Relaxed structures from a DFT study of the gas-phase abstraction Sc(acac)3 + OH → Sc(CH3C(O)CHC(CH2)O)(acac)2 + H2O; acac: acetylacetonate

They can include metastable forms and fragments. Learned potentials proposed many of the starting structures.

The products' complex (15 C, 22 H, 7 O and 1 Sc atoms, doublet), relaxed in ωB97X-D3(BJ):
45
pbc="F F F"
Sc -0.046 -0.076 0.205
C 2.972 -3.115 -0.895
H 3.83 -2.447 -0.724
H 2.864 -3.742 0.004
H 3.17 -3.753 -1.766
C 1.726 -2.278 -1.054
O 1.447 -1.51 -0.082
C 0.959 -2.382 -2.23
H 1.289 -3.075 -3.004
C -0.245 -1.675 -2.435
C -0.994 -1.829 -3.733
H -0.633 -2.676 -4.332
H -0.855 -0.897 -4.304
H -2.068 -1.94 -3.525
O -0.747 -0.871 -1.591
C -3.819 2.115 0.946
H -3.339 3.051 1.27
H -4.08 2.236 -0.117
H -4.732 1.945 1.532
C -2.825 0.986 1.074
O -1.738 1.131 0.433
C -3.136 -0.133 1.867
H -4.096 -0.153 2.383
C -2.271 -1.232 2.024
C -2.681 -2.393 2.897
H -2.677 -3.312 2.29
H -3.672 -2.255 3.349
H -1.928 -2.523 3.689
O -1.133 -1.333 1.467
C 2.164 3.33 -1.451
H 1.209 0.928 -2.667
H 1.988 3.12 -2.509
H 2.735 4.215 -1.163
C 1.666 2.435 -0.455
O 0.982 1.402 -0.835
C 1.962 2.717 0.899
H 2.539 3.616 1.118
C 1.597 1.881 1.981
C 2.017 2.247 3.383
H 1.117 2.341 4.01
H 2.619 1.424 3.799
H 2.592 3.181 3.425
O 0.931 0.813 1.855
O 1.503 0.692 -3.567
H 1.836 -0.208 -3.459

The reactants' complex (15 C, 22 H, 7 O and 1 Sc atoms, doublet), relaxed in ωB97X-D3(BJ):
45
pbc="F F F"
Sc -0.194 -0.158 0.269
C -2.635 -2.802 2.822
H -1.897 -2.877 3.635
H -3.648 -2.78 3.244
H -2.516 -3.697 2.192
C -2.322 -1.58 1.994
O -1.161 -1.547 1.474
C -3.29 -0.573 1.837
H -4.258 -0.706 2.321
C -3.074 0.6 1.089
C -4.171 1.628 0.969
H -3.797 2.593 1.343
H -4.412 1.764 -0.097
H -5.079 1.346 1.518
O -1.99 0.875 0.485
C 3.318 -2.418 -1.149
H 3.509 -2.926 -0.193
H 3.994 -1.55 -1.216
H 3.532 -3.088 -1.992
C 1.906 -1.896 -1.173
O 1.469 -1.386 -0.099
C 1.161 -1.967 -2.376
H 1.614 -2.467 -3.229
C -0.18 -1.528 -2.497
C -0.912 -1.721 -3.797
H -1.877 -2.212 -3.599
H -1.123 -0.727 -4.221
H -0.333 -2.305 -4.524
O -0.819 -0.949 -1.567
C 2.078 3.212 -1.534
H 2.688 2.59 -2.209
H 1.234 3.603 -2.122
H 2.687 4.044 -1.157
C 1.542 2.338 -0.428
O 0.766 1.394 -0.795
C 1.916 2.583 0.903
H 2.579 3.424 1.105
C 1.492 1.791 1.988
C 1.957 2.123 3.385
H 2.493 1.252 3.794
H 2.61 3.005 3.417
H 1.075 2.291 4.022
O 0.726 0.785 1.884
O 1.906 0.069 -3.214
H 1.435 0.551 -2.504
